Simulation summary

With vdW-DF-C09, we obtain for PbS2 (P63mc, no. 186) (remark: doubtful: it relaxed to a cell whose proportions differ from the given one's by over 8%) a volume of 23 Å³ per atom.
Calculations on AgCu2VSe4 (P-42m, no. 111) with PBEsol+U yield a conduction-band effective mass of 2.87 m0.
With MACE-MPA-0 (machine-learned potential), we obtain for CaNiSi2 (P63/mmc, no. 194) a formation enthalpy of -0.6 eV/atom.
Calculations on InGa2PAs2 (I-4m2, no. 119) with PET-OMat-S (machine-learned potential) yield a formation enthalpy of -0.3 eV/atom.
With GGA-PBEsol, we obtain for CsRbAu2H6 (I-4m2, no. 119) a volume of 16 Å³ per atom.
With GGA-PBEsol, we obtain for CaIn2Si2 (P-3m1, no. 164) a single-crystal elastic constant C33 of 70.22 GPa, a single-crystal elastic constant C44 of 27.75 GPa, an orientationally averaged unscreened plasma frequency of 2.695 eV, an intraband plasma frequency ω_p (E ∥ ab) of 2.971 eV, an intraband plasma frequency ω_p (E ∥ c) of 2.032 eV and an orientation-averaged ρλ product of 46.77 10⁻¹⁶ Ω m².
With MACE-MPA-0 (machine-learned potential), we obtain for Cd7Se2Te5 (C2/m) a volume of 28 Å³ per atom.
Calculations on RuIr2 (P-3m1, no. 164) with RPA@PBEsol (remark: doubtful: it includes the strain energy of another functional's geometry) yield a formation enthalpy of 0.0 eV/atom.
Calculations on Al4As3Sb (R3m, no. 160) with MACE-MPA-0 (machine-learned potential) yield a minimum optical phonon frequency ω_min at the Γ point (imaginary modes negative) of 49.94 cm-1.
With MS-PBEl, we obtain for PdCo2InSb (P3m1) a volume of 16 Å³ per atom.
Calculations on Mg2Cd2HgTe5 (Imm2) (+0.8% biaxial strain in the (100) plane) with HSE yield a calculated minimum vertical band gap of 1.735 eV.
With GGA-PBEsol, we obtain for LaNiAl (C2/m, no. 12) a formation enthalpy of -0.5 eV/atom.
Calculations on Zr2MoPd (P4/mmm) (on the lattice of Ti2MoPd) with AM05 yield a density of states N(E) averaged over approximately E_F ± 0.2 eV of 0.542 states/eV per atom and a ⟨v_F⟩ of 3.632 10⁵ m/s.
With r²SCAN, we obtain for Ta2NiAl3 (P63/mmc) (at 5 GPa) a lattice parameter along the a axis of 5.042 angstrom, a c of 7.741 angstrom, a theoretical density of 9.772 g/cm³, a mean NN distance of 2.557 angstrom, a shortest Ta–X distance (X in the first shell) of 2.817 angstrom and a longest Ta bond length in the first coordination shell of 3.096 angstrom.
Calculations on CsScS2 (R-3m) with r²SCAN yield a volume of 26 Å³ per atom.
Calculations on LiCl (P63/mmc) with r²SCAN yield a static dielectric constant ε_0 of 21. When LiCl (Fm-3m) is measured, the static permittivity is 11.05 (static).
Calculations on MgZn2CdTeSSe2 (Pm, no. 6) with MS2 (remark: doubtful: it includes the strain energy of another functional's geometry) yield an enthalpy of mixing ΔH_mix from the Pm end members MgZn2CdS2Se2 and MgZn2CdTe2Se2 of 22.03 meV atom⁻¹.
With GGA-PBEsol, we obtain for SrPdGa3 (I4mm) a single-crystal elastic constant C33 of 117.7 GPa, a single-crystal elastic constant C44 of 34.60 GPa, an orientationally averaged unscreened plasma frequency of 5.749 eV, an intraband plasma frequency ω_p (E ∥ ab) of 6.011 eV, an intraband plasma frequency ω_p (E ∥ c) of 5.187 eV and an orientation-averaged ρλ product of 12.02 10⁻¹⁶ Ω m².
With MACE-MPA-0+D3(BJ) (machine-learned potential), we obtain for BeCd2O3 (Imm2) (-1.6% biaxial strain in the (001) plane) (remark: without LO-TO splitting) a highest optical phonon frequency at Γ of 736 cm-1.
With HSE, we obtain for SnC4Si (P1, no. 1) (remark: doubtful: the cells may differ in a second way, such as a distortion that only some of them made, so their differences needn't come from the stated change) a density of states N(E) averaged over approximately E_F ± 0.4 eV of 0.127 states/eV per atom.
Calculations on Mg3Se2Te (Imm2, no. 44) with B3LYP yield a volume of 29 Å³ per atom.
With GGA-PBEsol, we obtain for Y2SnS (R-3m) a formation enthalpy of -1.4 eV/atom.
Calculations on MgCdTe2 (Pm) with r2SCAN+D3(BJ) yield a formation enthalpy of -0.7 eV/atom.
Calculations on Sr2STe (P4/mmm, no. 123) with PET-OMat-S (machine-learned potential) yield a volume of 33 Å³ per atom.
With GGA-PBEsol, we obtain for Cs2HgTe (Fm-3m, no. 225) a volume of 43 Å³ per atom.
Calculations on ZrAgGe2 (P4/nmm) with SevenNet-l3i5 (machine-learned potential) yield a volume of 19 Å³ per atom.
With SCAN+rVV10, we obtain for TaRu5Si4 (P4/mmm, no. 123) (at 8 GPa) a volume of 12 Å³ per atom.
Calculations on CaMgSeS (Amm2, no. 38) with rSCAN yield a volume of 24 Å³ per atom.
With PET-OMat-S (machine-learned potential), we obtain for Cu2HgBrCl2I (P1, no. 1) (+0.8% biaxial strain in the (001) plane) a volume of 29 Å³ per atom.
With optB86b-vdW, we obtain for SrThBr6 (C2/m) (remark: doubtful: it includes the strain energy of another functional's geometry) a formation enthalpy of -2.2 eV/atom.
Calculations on YInAl2N4 (I-4) (+1.5% biaxial strain in the (001) plane) with PET-OMAD-S+D3(BJ) (machine-learned potential) yield a minimum optical phonon frequency ω_min at the Γ point (imaginary modes negative) of 146.9 cm-1.
With r²SCAN, we obtain for Co3CuAl2 (P4mm, no. 99) (-3% biaxial strain in the (001) plane) a minimum optical phonon frequency ω_min at the Γ point (imaginary modes negative) of 140.8 cm-1.